With r2SCAN+rVV10, we obtain for melt-quenched amorphous Te-Sb-Ge-Si (28 at.% Sb, 22 at.% Ge and 20 at.% Si, balance Te) (remark: a learned potential made the glass; its conductivities tend to be high) a Cahill-Pohl minimum thermal conductivity at 300 K of 0.36 W/(m K), a Cahill-Pohl minimum thermal conductivity at high temperature of 0.37 W/(m K), a longitudinal speed of sound of 2.97 km/s and a transverse speed of sound of 1.69 km/s.